{"formula": "perovskite SrIrO3", "sg": "Pnma", "case": "Al as a dilute alloying solute", "xc": "r2SCAN meta-GGA", "remark": "it replaces Ir", "enthalpy of solution at saturation [eV]": -0.16, "change in volume on solute incorporation [Å³ per solute atom]": -8.2}